[r²SCAN] IrCr₃Hf₂ [P6₃/mmc, No. 194]: nearest-neighbour Cr–Cr distance = 2.44 Å, Cr–Ir nearest-neighbor distance = 2.62 Å, Hf–Ir nearest-neighbor distance = 2.97 Å
[r²SCAN] Fe₈W₃Hf [P3m1, No. 156]: nearest-neighbour Fe–Fe distance = 2.38 Å, W–Fe nearest-neighbor distance = 2.71 Å, Hf–Fe nearest-neighbor distance = 2.84 Å
[r2SCAN+rVV10] β-SbBr₃: Sb–Br nearest-neighbor distance = 2.54 Å
[r2SCAN+rVV10] CaICl [C2/m]: Ca–Cl nearest-neighbor distance = 2.73 Å, Ca–I nearest-neighbor distance = 3.12 Å
[r2SCAN+U] FeRh2O6 [P-31m]: Rh–O nearest-neighbor distance = 1.96 Å, Fe–O nearest-neighbor distance = 2.03 Å
[r²SCAN] Sn₂InPd₂RhY₃ [Amm2, No. 38]: Rh–Sn nearest-neighbor distance = 2.72 Å, Rh–In nearest-neighbor distance = 2.80 Å, Pd–Sn nearest-neighbor distance = 2.87 Å, Y–Pd nearest-neighbor distance = 3.01 Å
[r²SCAN] ZnAu₂Sc [Fm-3m, No. 225]: Au–Zn nearest-neighbor distance = 2.83 Å, Sc–Au nearest-neighbor distance = 2.83 Å
[r²SCAN] YCu4Zn8 [I4/mmm]: nearest-neighbour Cu–Cu distance = 2.45 Å, Cu–Zn nearest-neighbor distance = 2.51 Å, nearest-neighbour Zn–Zn distance = 2.62 Å, Y–Zn nearest-neighbor distance = 3.03 Å
[r²SCAN] Zn₃PdMg₂ [R-3m, No. 166]: nearest-neighbour Zn–Zn distance = 2.54 Å, Pd–Zn nearest-neighbor distance = 2.60 Å, Mg–Pd nearest-neighbor distance = 2.97 Å
[r2SCAN+rVV10] PbCe2Cl2 [P-3m1]: Ce–Cl nearest-neighbor distance = 2.96 Å, Pb–Ce nearest-neighbor distance = 3.23 Å
[r²SCAN] ZrHfLa₂P₄ [P2/m, No. 10]: Hf–P nearest-neighbor distance = 2.68 Å, Zr–P nearest-neighbor distance = 2.70 Å, La–P nearest-neighbor distance = 2.94 Å
[r2SCAN+U] VSbO₂Br [P2₁/m, No. 11]: Sb–O nearest-neighbor distance = 2.03 Å, V–O nearest-neighbor distance = 2.13 Å, V–Br nearest-neighbor distance = 2.71 Å